Computed values

*Mo(NH₃)(PF₃)₄ → *Mo(NH₃)(PF₃)₃ + *PF₃ on β-Mo₂N(001) (Mo/N-terminated) | r2SCAN+rVV10//rev-vdW-DF2 (remark: this method puts whole depositions too far uphill) | reaction energy (each species adsorbed separately) -1.27 eV
bare GaN(10-10), reaction WF6 → WF5* + F* (dissociative adsorption), 0.99 nm² cell | r2SCAN+rVV10 (remark: this method missed its lab check on barriers; a higher saddle may lie on the way; the saddle covers only a later part of the step; the saddle covers only part of the step) | reverse barrier 0.05 eV
low-cristobalite SiO₂(101) (single-silanol coverage: 4.9 nm⁻²), band of the torsion of OH bonded to Si (one mode per cell) at the reacting site before the step O-HfCl3* + MeOH → O-HfCl2(OMe)* + HCl (earlier: HfCl4 binds at O-H and loses Cl as HCl), 1.6 nm² cell | rev-vdW-DF2 (remark: not checked against measurements) | infrared intensity (per cell, field normal to the surface) 3.0 km/mol
oxygen-vacancy–sulfur complex near the interface of a-Al₂O₃-capped β-Ga₂O₃(2̄01), 1.1 Å into the β-Ga2O3 from interface 1 | HSE06 (remark: one site in one model; a metastable level; this method missed its lab check) | transition level above valence band of β-Ga2O3 (+2/+1) 1.93 eV | transition level above valence band of β-Ga2O3 (+1/0) 1.67 eV
hafnium zirconate (HfZrO₄) (space group Pc), Ta-Ga pair (Ta_Hf–Ga_Hf), polar orthorhombic phase, Hf and Zr in alternate (001) planes, charge -2 | r²SCAN (remark: such values missed their lab check) | initial-state O 1s binding-energy shift from the perfect crystal (one atom 3.1 Å from the defect's centre, the lower in value of 2 sorts there) -0.59 eV | initial-state O 1s binding-energy shift from the perfect crystal (one atom 3.1 Å from the defect's centre, the higher in value of 2 sorts there) -0.17 eV | initial-state O 1s binding-energy shift from the perfect crystal (one atom 3.5 Å from the defect's centre) -0.21 eV | initial-state O 1s binding-energy shift from the perfect crystal (one atom 3.6 Å from the defect's centre) -0.80 eV | initial-state O 1s binding-energy shift from the perfect crystal (one atom 3.7 Å from the defect's centre) -0.35 eV | initial-state O 1s binding-energy shift from the perfect crystal (one atom 3.8 Å from the defect's centre) 0.10 eV
hafnon (hafnium(IV) silicate), Hf-site Mn, charge 0, spin 3/2, about C2v symmetry, nucleus: O with 1 Si at 1.60 Å and 1 Hf at 2.00 Å, 2.81 Å from the atom with the most spin, mean of 2 alike | HSE06 | net p spin on the atom (in its PAW sphere) 0.010 electrons
(011̄2) face of α-AlF₃ after addition of one AlF₃ formula unit, reaction Al(CH3CN)* + 3 F* → AlF3(CH3CN)(g) at the added Al atom (originally bonded to 5 F), 1.92 nm² cell | rev-vdW-DF2//r2SCAN+rVV10 (remark: not checked against measurements; a state may be metastable) | desorption energy of the etch product 2.34 eV
short-circuited SrVO₃(001)/Hf₀.₅Zr₀.₅O₂(001)/SrVO₃(001) capacitor with a polar Pca2_1 film and VO₂-terminated electrodes, 8 cation planes thick, ordered alloy, cubic perovskite SrVO3 strained to fit the film, abrupt single-domain model, polarization counted from cubic fluorite | LDA on r2SCAN+rVV10 geometries (remark: not checked against measurements; the electrode is strained by up to 6.8%; an electrode reconstructed; sensitive to spin) | out-of-plane electric field in the film (negative if it opposes the polarization) 2.0 MV/cm
H-terminated Si(100)-(2×1) (one H per dimer atom), band of the bend of CH bonded to two C and Hf (mixed with the C-C stretch of CH bonded to two C and Hf; the highest in wavenumber of 6 such; 2 modes per cell) at the reacting site after the step Si-H* + HfCp(NMe2)3 → Si-Hf(C5H5)(NMe2)2* + HNMe2, 1.2 nm² cell | rev-vdW-DF2 (remark: not checked against measurements; the product may have lower forms) | infrared intensity (per cell, field normal to the surface) 5.0 km/mol
β-Ga₂O₃ (C2/m) with 8.33% Bi occupancy of the Ga sublattice (N_Bi = 3.2×10²¹ cm⁻³), periodic array of neutral dopants, site beside 6 O, at the undoped r2SCAN lattice, no spin-orbit coupling | TASK on r2SCAN geometries (remark: not checked against measurements) | shift of the valence band edge on doping (aligned at the host's cores) -0.040 eV | spectral weight kept by the valence band edge 79 % | share of the valence band edge on Bi 0.4 %
reaction of HF with In(OH)₂(H₂O)–PH₂ (model compound for InP) that cleaves the In–P linkage in aqueous solution, 2 further explicit waters, etchant at 1 mol/L, a path on which the metal first binds the new group | PBE0-D3(BJ)/SMD//B3LYP-D4 (remark: this method missed its lab check; the change with temperature is unreliable; the metal has fewer neighbors than in many solids, so may react far more easily than its film; the metal may hold too few waters; ωB97M-V's barriers on metals are below measured ones) | log10 of the Eyring rate per bond in s⁻¹ (80 °C, 1 mol/L of etchant) -1.2
Co (space group P63/mmc), F trapped at a vacancy, ferromagnetic, F next to 9 Co | RPBE (remark: not checked against measurements) | binding energy of interstitial F to the vacancy (positive if they attract, without zero-point energy) 2.70 eV | binding energy of interstitial F to the vacancy (positive if they attract, with zero-point energy) 2.73 eV
rutile tin(IV) oxide, Zn-F pair (Zn_Sn–F_O), in its lowest form at each charge | r²SCAN (remark: not checked against measurements) | relaxation volume (charge -1, Fermi level at the valence band top) 1.4 Å³ | relaxation volume (charge -1, Fermi level at the conduction band bottom) -7.2 Å³ | slope of the formation energy with tensile biaxial strain in the (001) plane (charge -1, Fermi level at the valence band top) -37 meV/% | slope of the formation energy with tensile strain under uniaxial stress along [100] (charge -1, Fermi level at the valence band top) -7 meV/%
interstitial C at the coincidence interface of Si-terminated CoSi2(111) with β-Si3N4(0001), one solute atom per 0.49 nm², matched at 4:1 surface cells, rotated by 0°, Si3N4 strained by -1.2% and -1.2% | r²SCAN (remark: not checked against measurements; an idealized interface, with no sites tried inside the Si3N4; it's nearly two separate defects in one place; depends on the coverage, as the cell is narrow) | segregation energy from its most stable form, which pushes one Co off its site into an interstice, in bulk CoSi2 (negative if bound) (most stable site) -0.91 eV
hydroxylated h-La₂O₃(0001) with 10.0 OH nm⁻², surface O atom (bonded to 5 La; 3.2 Å below the adsorbate-free surface's top heavy atom) beside the adsorbed product of the step O-H* + O-Hf(C5H5)(NMe2)2* → (O)2Hf(C5H5)(NMe2)* + HNMe2 (earlier: HfCp(NMe2)3 binds at O-H and loses NMe2 as HNMe2), coverage 0.83 per nm² | HSE06 ΔSCF on r2SCAN+rVV10 geometries (remark: its lab check passed, but had no case like this; one of several forms of this termination; the surface is metastable, as it has a lower form; the product may have lower forms; a little less sure, as it converged slowly) | core-level O 1s binding energy (from the vacuum level of the adsorbate-free surface, calibrated to one measured line) 531.62 eV
gaseous GaH2F, name: fluorodihydridogallium | G0W0@ωB97X-D3(BJ)//ωB97X-D3(BJ) (remark: not checked against measurements) | binding energy of occupied level 2 (counted from the highest, with levels of like energy grouped) 13.8 eV | binding energy of occupied level 3 (counted from the highest, with levels of like energy grouped) 14.0 eV | binding energy of occupied level 4 (counted from the highest, with levels of like energy grouped) 14.3 eV | binding energy of occupied level 5 (counted from the highest, with levels of like energy grouped) 16.7 eV | binding energy of occupied level 6 (counted from the highest, with levels of like energy grouped) 27.4 eV | binding energy of occupied level 7 (counted from the highest, with levels of like energy grouped) 35.2 eV
amorphous Ga-Zn oxide (Ga:Zn = 1:2), Zn atom (bonded to 5 O; to 4 O without the defect; 3.82 Å from the defect) at interstitial H (charge -1; as H on metal; nearest metals Ga at 1.6 Å, Zn at 1.7 Å, Zn at 2.8 Å, Ga at 3.1 Å and Zn at 3.4 Å) | LAK on r2SCAN geometries (remark: such values missed their lab check; a learned potential made the glass; usually not the lowest form at this charge; includes a lasting rearrangement of the glass) | quadrupole coupling C_Q of ⁶⁷Zn 18.5 MHz
4H-carborundum, F-Ge pair (Fᵢ–Ge_Si), 4H polytype, charge -1, on the Si site with 4 C at 1.88 to 1.89 Å | r²SCAN | Bader charge of C (mean over 2 atoms 1.7 Å from the defect's centre) -2.40 e | Bader charge of Si (mean over 2 atoms 2.2 Å from the defect's centre) 2.79 e | Bader charge of C (one atom 2.5 Å from the defect's centre) -2.73 e | Bader charge of Si (mean over 2 atoms 2.6 Å from the defect's centre) 2.75 e | Bader charge of C (one atom 2.7 Å from the defect's centre) -2.47 e | Bader charge of C (one atom 2.8 Å from the defect's centre) -2.70 e
wurtzite aluminium nitride (space group P6₃mc), Si-Sc pair (Si_Al–Sc_Al), charge 0, spin 1/2, about C1 symmetry, nucleus: N with 4 Al at 1.86 to 1.90 Å, 3.58 Å from the atom with the most spin | DD-PBE0 on HSE06 geometries | isotropic ¹⁴N hyperfine coupling a 36.0 MHz | axial ¹⁴N hyperfine coupling b (A∥ = a + 2b) 2.08 MHz | quadrupole coupling eQVzz/h of ¹⁴N -0.15 MHz | net spin on the atom (in its Voronoi cell) 0.061 electrons
clean m-HfO₂(1̄11), surface Hf atom (bonded to H and 6 O; 0.9 Å below the adsorbate-free surface's top heavy atom) beside intact adsorbed SiH(NMe2)3, coverage 0.76 per nm² | r2SCAN ΔSCF on r2SCAN+rVV10 geometries (remark: its lab check passed, but had no case like this; its calibration, in a metal, may not carry over; less sure for a transition metal in a compound) | core-level Hf 4f7/2 binding energy (from the vacuum level of the adsorbate-free surface, calibrated to one measured line) 21.24 eV
clean anatase TiO₂(101), C atom (in C9H21O3Ti; bonded to H, O and 2 C; C-O 1.41 Å, C-C 1.52 Å) of the adsorbed product of the step Ti(OiPr)4 → Ti(OiPr)3* + OiPr*, coverage 0.86 per nm² | r2SCAN on r2SCAN+rVV10 geometries (remark: the product may have lower forms) | Bader charge of C (ground state) 0.55 e | Bader charge of C (with the core hole, counting its charge) -0.52 e | adsorbate's gain of Bader electrons with the core hole (which overstates the charge transfer) 0.24
bare Si0.5Ge0.5(100), with buckled dimers (p(2×2)), Si atom (bonded to 2 N and 2 C) of intact adsorbed SiMe2(NMe2)2, coverage 0.82 per nm² | r2SCAN on r2SCAN+rVV10 geometries (remark: one random arrangement of the alloy; at best metastable, as a reacted form is lower) | Bader charge of Si (ground state) 2.90 e | Bader charge of Si (with the core hole, counting its charge) 2.26 e | adsorbate's gain of Bader electrons with the core hole (which overstates the charge transfer) 0.16
gas-phase DEA reaction TaF₄(NiPr₂) + e⁻ → TaF₃(NiPr₂) + F⁻ | PBE0-D3(BJ)//ωB97X-D3(BJ) (remark: not checked against measurements) | thermochemical threshold energy at 0 K 2.64 eV
ferroelectric lithium metaniobate (space group R3c), Nb-site Ti, with the pure elements as reservoirs | HSE06 (remark: a hybrid suits this metal reservoir poorly; not checked against measurements) | formation energy with Fermi level in mid gap 0.31 eV